Calculated properties

Within r2SCAN+rVV10, AsSb2Se3Y6 (C2/m) is found to have an As NQCC (absolute value) of 13.4 MHz and a maximum arsenic nuclear quadrupole resonance (NQR) frequency of 7.35 MHz. C3Ta2Ti2 (C2/m) was studied in r²SCAN, where its Ta NQCC (absolute value) equals 1826 MHz and its maximum tantalum nuclear quadrupole resonance (NQR) frequency equals 390 MHz. AlV2Zn (P4/mmm) was studied in r²SCAN, where its Zn NQCC (absolute value) equals 17.1 MHz, its maximum zinc nuclear quadrupole resonance (NQR) frequency equals 5.12 MHz, its EFG tensor eigenvalue V_zz for Al equals -2.64 ×10²¹ V/m², its Al quadrupolar asymmetry parameter η_Q equals 0.00, its Al NQCC (absolute value) equals 9.37 MHz and its maximum aluminum nuclear quadrupole resonance (NQR) frequency equals 2.81 MHz. Within r²SCAN, LaO2Rb (P63/mmc) is found to have a La NQCC (absolute value) of 95.5 MHz, a maximum lanthanum nuclear quadrupole resonance (NQR) frequency of 20.5 MHz, an EFG tensor eigenvalue V_zz for O of 1.04 ×10²¹ V/m², an O quadrupolar asymmetry parameter η_Q of 0.00, an O NQCC (absolute value) of 0.642 MHz and a maximum oxygen nuclear quadrupole resonance (NQR) frequency of 0.193 MHz. Within r²SCAN, NiPd6Zn2 (P42/mnm) is found to have a Zn NQCC (absolute value) of 2.73 MHz and a maximum zinc nuclear quadrupole resonance (NQR) frequency of 0.752 MHz. K2NaUBr6 (P21/c) was studied in r2SCAN+U, where its Na NQCC (absolute value) equals 0.278 MHz and its maximum sodium nuclear quadrupole resonance (NQR) frequency equals 0.141 MHz. Al2GePtSr (I4mm) was studied in r²SCAN, where its Al NQCC (absolute value) equals 8.81 MHz and its maximum aluminum nuclear quadrupole resonance (NQR) frequency equals 2.60 MHz. Rh9Ta2Ti (P4/mmm) was studied in r²SCAN, where its Ta NQCC (absolute value) equals 58.8 MHz and its maximum tantalum nuclear quadrupole resonance (NQR) frequency equals 12.6 MHz. AuBa2CaSr (P4/mmm) was studied in r²SCAN, where its Sr NQCC (absolute value) equals 1.87 MHz, its maximum strontium nuclear quadrupole resonance (NQR) frequency equals 0.311 MHz, its EFG tensor eigenvalue V_zz for Ca equals -3.57 ×10²¹ V/m², its Ca quadrupolar asymmetry parameter η_Q equals 0.00, its Ca NQCC (absolute value) equals 3.52 MHz and its maximum calcium nuclear quadrupole resonance (NQR) frequency equals 0.754 MHz. CoCu6Pd12 (R-3) was studied in r²SCAN, where its Cu NQCC (absolute value) equals 3.19 MHz and its maximum copper nuclear quadrupole resonance (NQR) frequency equals 1.84 MHz. Within r2SCAN+rVV10, Co2KRbSe4 (C2) is found to have a K NQCC (absolute value) of 0.912 MHz and a maximum potassium nuclear quadrupole resonance (NQR) frequency of 0.474 MHz. Within r2SCAN+U, K2MnO12V4 (P21/c) is found to have a Mn NQCC (absolute value) of 5.53 MHz and a maximum manganese nuclear quadrupole resonance (NQR) frequency of 1.48 MHz.